compound & space group & system & functional & remark & result \\
\hline
Se₈V₃W & Cm & - & r2SCAN+rVV10 & - & rms atomic displacement of vanadium per Cartesian direction at 0 K 0.041 Å; rms atomic displacement of tungsten per Cartesian direction at 0 K 0.030 Å; rms atomic displacement of selenium per Cartesian direction at 0 K 0.039 Å \\
LaMgO₆SrTa & Pc & tungsten-on-tantalum substitution & r2SCAN with HSE06 band edges & - & emission bandwidth at 300 K for hole capture by a center of charge 0 0.68 eV \\
Co₄FePt₅ & Pmmm & - & r2SCAN meta-GGA & - & EFG asymmetry (Fe) 0.58 \\
In2Sn3S7 & P21/m & - & r2SCAN with spin–orbit coupling & The undoped crystal's own electrons and holes change the coefficient by 10 μV/K or more up to 10¹⁸ per cm³ at 600 K and up to 10¹⁹ at 900 K, and the second set's often at heavier doping and lower temperature too. Those values hang on the gap, and on giving electrons and holes the same relaxation time. r2SCAN usually makes a gap too narrow. HSE06 gives these bands a gap of 1.02 eV & thermopower S (undoped, best-conducting direction, 300 K) -187 μV K⁻¹; thermopower S (undoped, best-conducting direction, 900 K) -14 μV K⁻¹; Seebeck coefficient α without doping (second most conductive axis, T = 300 K) -228 μV K⁻¹; Seebeck coefficient α without doping (second most conductive axis, T = 600 K) -47 μV K⁻¹; Seebeck coefficient α without doping (second most conductive axis, T = 900 K) -26 μV K⁻¹ \\
AlP₁₋ₓSbₓ (x = 0.25)/GaAs heterostructure on a (001) GaAs substrate & - & - & HSE06 with spin–orbit coupling & the electron barrier from the first layer into the second and hole barrier from the first layer into the second missed their lab checks & conduction band step from AlP₀.₇₅Sb₀.₂₅ to GaAs 0.105 eV \\
Pd(001)/Si₃N₄(10−10) (α-silicon nitride structure) & - & - & r2SCAN+rVV10 & this method failed its lab check & interface separation energy 2.34 J/m2; interfacial work of adhesion (bounded above by 2γ of the metal) 2.34 J/m2; contact angle 83 degrees \\
Pd₃Se₂Tl₂ & R-3m & - & r2SCAN meta-GGA & - & spectral width of the hyperbolic regime 0.00 eV \\
trigonal GeO₂(10-10) with a BaAg₅(11-21) overlayer & - & - & r2SCAN+rVV10 with HSE06 band edges & this method failed a lab check: a barrier's change between two metals on one substrate & Ec − EF at the interface 1.09 eV; EF − Ev at the interface 4.35 eV \\
La8Ru3Ir & Cm & - & r2SCAN meta-GGA & - & electric field gradient Vzz at Ir 11.8 ×10²¹ V/m²; EFG asymmetry (Ir) 0.64; Ir quadrupolar coupling constant CQ (absolute value) 234 MHz; highest-frequency Ir NQR line 125 MHz \\
AuBeCsS₂ & Cmme & - & r2SCAN+rVV10 shifted to the HSE06 gap & - & 589 nm absorption coefficient due to k-conserving transitions 3.1 per μm \\
4H-SiC & P63mc & holes & HSE06 with spin–orbit coupling & - & absolute Seebeck coefficient S(T = 600 K) at doping level N = 1e+18 cm⁻³ 692 μV K⁻¹; absolute Seebeck coefficient S(T = 600 K) at doping level N = 1e+19 cm⁻³ 494 μV K⁻¹; absolute Seebeck coefficient S(T = 600 K) at doping level N = 1e+20 cm⁻³ 298 μV K⁻¹; absolute Seebeck coefficient S(T = 600 K) at doping level N = 1e+21 cm⁻³ 119 μV K⁻¹ \\
F₂HNa & Pnnm & at a temperature of 300 K & r2SCAN meta-GGA & - & lattice thermal diffusivity αL 1.9 mm²/s; heat-capacity-weighted anharmonic linewidth (% of frequency) 3.0 \\
Bi₂CaO₄ & C2/m & chlorine-on-oxygen substitution, crystallographic site 4i, (x, y, z) = (0.37, 0, 0.04) & r2SCAN with HSE06 band edges & further charges may be stable & donor ionization energy (+/0) 0.26 eV \\
Bi₂O₂Te(112)/InN(10-10) interface & - & - & r2SCAN+rVV10 & - & interfacial dipole 0.02 eV \\
Hf₃In₃Ir₂ & P-62m & - & r2SCAN meta-GGA & - & Ir quadrupolar coupling constant CQ (absolute value) 420 MHz; highest-frequency Ir NQR line 210 MHz \\
Fe₂Pt₈V & C2/m & - & r2SCAN with spin–orbit coupling & - & MAE density 4.75 MJ/m³; E_MAE 1.6 meV per magnetic atom; μ₀H_a 25 T; magnetic hardness parameter 5.11; upper limit of the energy product 45 kJ/m³ \\
Ag2CdGeTe4 & I-4 & - & GW (G0W0@r2SCAN) & - & calculated band gap 0.9 eV \\
Mo₂Se₆W & P3m1 & p-type transport & HSE06 with spin–orbit coupling & - & largest ratio of power factor to scattering time at 300 K 3.6 ×10¹⁰ W/(m K² s); largest ratio of power factor to scattering time at 600 K 11 ×10¹⁰ W/(m K² s); largest ratio of power factor to scattering time at 900 K 23 ×10¹⁰ W/(m K² s) \\
RhSi₃Y₃ & Pnma & - & r2SCAN meta-GGA & - & total magnetic moment per atom 0.0 Bohr magnetons per atom \\
Heusler Fe₂SiTi & - & - & HSE06 with spin–orbit coupling & - & Seebeck coefficient at zero doping and 900 K with 1/τ(E) ∝ DOS(E) 888 μV K⁻¹ \\
NaCu2(SeO4)2(OH)2 & C2/m & - & r2SCAN meta-GGA & - & total magnetic moment per atom 0.1 Bohr magnetons per atom \\
La₂Y & Pnma & - & r2SCAN meta-GGA & - & electric field gradient Vzz at Y 1.30 ×10²¹ V/m²; EFG asymmetry (Y) 0.79 \\
AuLaSb₂ & P4/nmm & - & revPBE & - & sound velocity, longitudinal 3.33 km s⁻¹; shear wave velocity 1.76 km s⁻¹; θ_Debye 194 K \\
CdS & R3m & - & r2SCAN+rVV10 & - & square root of the c-axis mean-square displacement (MSD) of Cd at 298 K 0.144 Å; Cd RMS displacement ⊥ c at 298 K 0.136 Å; square root of the c-axis mean-square displacement (MSD) of S at 298 K 0.128 Å; S RMS displacement ⊥ c at 298 K 0.123 Å \\